| Formula | Space group | Theory | Result |
|---|---|---|---|
| C<sub>9</sub>H<sub>17</sub>NO<sub>6</sub> | P2<sub>1</sub> | r²SCAN+rVV10 | average Bader volume of C 7.1 Å³; average Bader volume of H 5.0 Å³; average Bader volume of O 15.6 Å³; average Bader volume of N 10.3 Å³ |
| In<sub>6</sub>LaBa<sub>5</sub> | Immm | DFT-r2SCAN | average Bader volume of Ba 31.4 Å³; average Bader volume of La 27.1 Å³; average Bader volume of In 43.7 Å³ |
| Sn<sub>2</sub>Fe | I4/mcm | DFT-r2SCAN | average Bader volume of Fe 13.9 Å³; average Bader volume of Sn 21.9 Å³ |
| CoRh4Zn2Sn | P4/mmm | DFT-r2SCAN | average Bader volume of Co 10.8 Å³; average Bader volume of Rh 16.4 Å³; average Bader volume of Zn 10.6 Å³; average Bader volume of Sn 14.2 Å³ |
| TiInS<sub>2</sub> | P3m1 | r²SCAN+rVV10 | average Bader volume of In 27.2 Å³; average Bader volume of Ti 8.8 Å³; average Bader volume of S 23.6 Å³ |
| RuC<sub>4</sub>O<sub>4</sub> | Ibam | r²SCAN+rVV10 | average Bader volume of Ru 14.7 Å³; average Bader volume of C 9.7 Å³; average Bader volume of O 19.7 Å³ |
| GaAg<sub>2</sub>Sr<sub>2</sub> | C2/m | DFT-r2SCAN | average Bader volume of Sr 22.2 Å³; average Bader volume of Ag 34.1 Å³; average Bader volume of Ga 25.6 Å³ |
| HfTiRu2 | Fm-3m | DFT-r2SCAN | average Bader volume of Hf 12.4 Å³; average Bader volume of Ti 9.6 Å³; average Bader volume of Ru 20.4 Å³ |
| AgPdPt2O6 | Cmmm | DFT-r2SCAN | average Bader volume of Ag 14.8 Å³; average Bader volume of Pd 15.6 Å³; average Bader volume of Pt 12.8 Å³; average Bader volume of O 10.1 Å³ |
| HgRbCsBr<sub>4</sub> | P2<sub>1</sub>/m | r²SCAN+rVV10 | average Bader volume of Cs 40.3 Å³; average Bader volume of Rb 29.1 Å³; average Bader volume of Hg 25.1 Å³; average Bader volume of Br 41.7 Å³ |
| Pt<sub>8</sub>WV<sub>2</sub> | C2/m | DFT-r2SCAN | average Bader volume of V 9.3 Å³; average Bader volume of W 12.5 Å³; average Bader volume of Pt 16.7 Å³ |
| PtNi<sub>3</sub>Y<sub>2</sub>P<sub>4</sub> | P-4m2 | DFT-r2SCAN | average Bader volume of Y 14.1 Å³; average Bader volume of Ni 11.9 Å³; average Bader volume of Pt 19.1 Å³; average Bader volume of P 16.4 Å³ |